Calculated properties

- non-crystalline InGaZnO₄, Zn atom (bonded to 4 O; 3.78 Å from the defect) at interstitial H (charge +1; as a hydroxyl; nearest metals Zn at 2.6 Å, In at 2.6 Å, Ga at 2.6 Å, In at 2.7 Å and Zn at 2.8 Å): r2SCAN meta-GGA (remark: such values missed their lab check; a learned potential made the glass; includes a lasting rearrangement of the glass) C_Q(⁶⁷Zn) -17.4 MHz, asymmetry η_Q of the quadrupole coupling tensor 0.74
- thermal-mode ALD of CoSi₂, step 1 Co₂(CO)₈, step 2 SiH₄, on the CoSi₂(110) growth surface with both Co and Si in the terminating layer, doses: 10 Pa for 2 s then 100 Pa for 10 s, with 5 s purges: a mean-field microkinetic model on optB88-vdW//rev-vdW-DF2 (worse than guessing on published processes) (remark: this model missed its lab check; growth from the precursor alone may be false; the model has no sink for the precursor's carbon, so any that stays limits growth; unlimited, CVD-like growth from an endless supply of gas, with solid C favoured; the amount may depend on the film's assumed reach) net Co loading per cycle at T = 200 °C 34 atoms/nm², net Si loading per cycle at T = 200 °C 68 atoms/nm², net Co loading per cycle at T = 300 °C 72 atoms/nm², net Si loading per cycle at T = 300 °C 140 atoms/nm², net Co loading per cycle at T = 400 °C 290 atoms/nm², net Si loading per cycle at T = 400 °C 570 atoms/nm²